Simulation summary

Compound & Space group & System & Functional & Remark & Result \\
\hline
the reaction Al(CH3)2ClI* → Al(CH3)ClI* + CH3* on Al/Cu-terminated η2-CuAl(001) (axes b < c < a) & - & - & RPBE//rev-vdW-DF2 & - & activation barrier relative to the adsorbed reactant 1.00 eV \\
gas-phase oxidative addition Rh(MeCp) + CH4 → RhH(MeCp)(CH3) & - & - & PW6B95-D3(BJ)//ωB97X-D3(BJ) & the same calculation in ωB97M-V missed its lab check on transition metals' reaction enthalpies & enthalpy of reaction at 298 K -50.1 kJ/mol \\
[Mn(C$_{2}$H$_{6}$O$_{7}$P$_{2}$)(H$_{2}$O)$_{4}$]⁺(aq) & - & octahedral, quintet, ligand bound by 2 phosphoryl O, protonated at alcohol O and phosphoryl O ×2; ligand, in any protonation state: 1-hydroxyethane-1,1-diphosphonate & ωB97M-V/SMD//B3LYP-D4 with 12 explicit outer waters & - & total intrinsic atomic orbital (IAO) charge on the outer waters 0.54 e \\
pristine NiSi(010) in the Pnma setting with b as the smallest lattice parameter & - & surface Si atom (bonded to 4 Ni and Si, and to N of the adsorbate; 0.1 Å above the adsorbate-free surface's top heavy atom) beside intact adsorbed SiH3(NEt2), θ = 0.89 nm⁻² & RPBE ΔSCF on r2SCAN+rVV10 geometries & its lab check passed, but had no case like this; the thin slab distorts; the surface is metastable, as it has a lower form & binding energy of the Si 2p3/2 photoemission line (zero at the Fermi level, calibrated using one measured line) 100.25 eV; binding energy offset of the silicon 2p3/2 photoemission peak from the substrate's own peak 0.57 eV \\
reaction W((CH3)3CN)* → W(CH3C(CH2)(CH3)N)* + H* on W(110) & - & - & rev-vdW-DF2 & the barrier may be too low, as DFT didn't follow the whole path & magnitude of the imaginary frequency at the transition state in the rigid-slab approximation 868 cm-1; net adsorbate charge at the transition state from Bader analysis -1.09 e; ZPE(TS) − ZPE(reactant state) -0.13 eV \\
OH adsorbed on bare monoclinic ZrO2(001) & - & coverage 0.93 per nm², intact & rev-vdW-DF2//r2SCAN+rVV10 & not checked against measurements; the surface is metastable, as it has a lower form; a bond of the surface opens & binding energy to the surface (negative if bound) -2.49 eV \\
amorphous InGaZnO$_{4}$ surface at a coverage of 6.9 OH per nm² & - & Ti atom (in C6H14O2Ti; bonded to 2 O, and to 2 O of the surface) of the adsorbed product of the step O-H* + O-Ti(OiPr)3* → (O)2Ti(OiPr)2* + iPrOH (earlier: Ti(OiPr)4 binds at O-H and loses OiPr as iPrOH), θ = 0.86 nm⁻² & r2SCAN ΔSCF on r2SCAN+rVV10 geometries & not checked against measurements; one small patch, and a learned potential made the glass; the surface is metastable, as it has a lower form; the product may have lower forms; less sure for a transition metal in a compound & core-level Ti 2p3/2 binding-energy shift (relative to Ti bonded to 4 O in gaseous Ti(OiPr)4) -0.53 eV; initial-state part of the Ti 2p3/2 shift (relative to Ti bonded to 4 O in gaseous Ti(OiPr)4) 0.21 eV; final-state (screening) part of the Ti 2p3/2 shift (relative to Ti bonded to 4 O in gaseous Ti(OiPr)4) -0.74 eV \\
reaction Pt(CH3)3Cp(g) + 71/4 O3(g) → Pt(s) + 8 CO2(g) + 21/4 H2(g) + 71/4 O2(g) + 7/4 H2O(g) & - & - & RPBE//rev-vdW-DF2 & this method missed its lab check, putting depositions too far uphill & electronic reaction energy ΔE$_{r}$ -62.11 eV; reaction Gibbs energy at 200 °C with all gaseous species at partial pressures of 1 bar -71.52 eV; reaction Gibbs energy at 300 °C with all gaseous species at partial pressures of 1 bar -73.37 eV; reaction Gibbs energy at 400 °C with all gaseous species at partial pressures of 1 bar -75.19 eV \\
the transition state of the gas-phase ligand exchange SiH2ClCH3 + AlH3 → SiH3Cl + AlH2(CH3) & - & singlet path & ωB97X-D3(BJ) & - & length of the breaking Si–C bond 2.13 Å; Mayer bond order of the breaking Si–C bond 0.65; length of the breaking Al–H bond 1.66 Å; Mayer bond order of the breaking Al–H bond 0.46; r_Si–H (forming bond) 1.67 Å; Si–H Mayer bond order (forming bond) 0.44 \\
amorphous In-Zn oxide (In:Zn = 5:1) & - & O atom (neighbours In at 2.02 Å (which has 5 O), In at 2.09 Å (5 O), In at 2.10 Å (3 O); 2.88 Å from the defect) at an O vacancy (charge 0; the missing O was bonded to 1 In and 2 Zn; nearest metals In at 1.7 Å, Zn at 1.7 Å, Zn at 2.6 Å, In at 3.5 Å and In at 3.6 Å) & r2SCAN with half a core hole & such values missed their lab check; a learned potential made the glass & O K-edge absorption onset shift relative to the same atom without the defect -0.12 eV; shift in the center of gravity of the O K-edge absorption relative to the same atom without the defect -0.20 eV \\
reaction RhCp(CO)2* → Rh(CO)2* + (Cp)* on Rh(211) precovered with 7.3 CO per nm² & - & surface cell area 1.78 nm² & rev-vdW-DF2 & the barrier may be too high, as the path starts above the reactants' lowest state & Rh–C distance in the transition state, breaking bond 2.44 Å; magnitude of the imaginary frequency at the transition state in the rigid-slab approximation 58 cm-1; net adsorbate charge at the transition state from Bader analysis -0.12 e; ZPE(TS) − ZPE(reactant state) 0.00 eV \\
Sr_Hf–V_O pair at the 180° domain wall lying in the (100) plane of the polar o-phase (Pca2₁) of Hf$_{0.5}$Zr$_{0.5}$O$_{2}$ & - & flipped tetragonal pattern, in-register polar layers, cation layers alternate along c, pair at (0, 0, 0) and (0.25, -0.25, 0.25) of nonpolar parent cell, total charge 0, O site CN 3, DW area 51 Å²/pair & r2SCAN on r2SCAN+rVV10 geometries & not checked against measurements; the wall slides freely from some places & defect-to-DW binding energy (positive means attraction) 1.287 eV \\
third transition state for cleavage of the Y–O bond in the Y$_{2}$O$_{3}$ cluster model Y(OH)F(H$_{2}$O)-OY(OH)$_{2}$(H$_{2}$O) by HF$_{2}$⁻ in aqueous solution & - & 3 further explicit waters, etchant at 1 mol/L, a path on which the metal first binds the new group; at this point: Y-O forms and Y-O breaks & B3LYP-D4/C-PCM & - & Y–O_LG distance (LG: leaving group) 3.125 Å; modulus of the imaginary frequency ω$_{i}$ 72 cm-1; length of the partially formed Y-O bond 2.463 Å; ∠(incoming group···central atom–leaving group) 52 deg \\
Os-Al compound OsAl & No. 221 & Sb$_\text{Al}$ & DFT-r2SCAN & - & Bader charge on Sb 0.72 e; magnetic moment on the Sb atom 0 μ_B; trace of the relaxation volume tensor 6.5 Å3; shortest antimony-osmium distance 2.63 Å; shortest antimony-aluminum distance 3.05 Å \\
acac adlayer on the Al-terminated (100) surface of NiAl & - & 1.49 nm² cell, acac: acetylacetonate & optB88-vdW//rev-vdW-DF2 & not checked against measurements & average formation energy per adsorbate at a coverage of 0.7 nm⁻², relative to gas-phase CH$_{4}$, H$_{2}$O and H$_{2}$ 1.39 eV; average formation energy per adsorbate at a coverage of 1.3 nm⁻², relative to gas-phase CH$_{4}$, H$_{2}$O and H$_{2}$ 1.48 eV; average formation energy per adsorbate at a coverage of 2.0 nm⁻², relative to gas-phase CH$_{4}$, H$_{2}$O and H$_{2}$ 1.51 eV; average formation energy per adsorbate at a coverage of 2.7 nm⁻², relative to gas-phase CH$_{4}$, H$_{2}$O and H$_{2}$ 1.53 eV; average formation energy per adsorbate at a coverage of 3.3 nm⁻², relative to gas-phase CH$_{4}$, H$_{2}$O and H$_{2}$ 1.87 eV \\
amorphous 2:3:1 indium-gallium-zinc oxide & - & Ga atom (bonded to 4 O at 1.83 to 1.90 Å), pristine structure from quench run 6 & LAK on r2SCAN geometries & such values missed their lab check; a learned potential made the glass; the sign means little, as η is near 1 & nuclear quadrupole coupling constant C_Q of ⁷¹Ga 15.0 MHz \\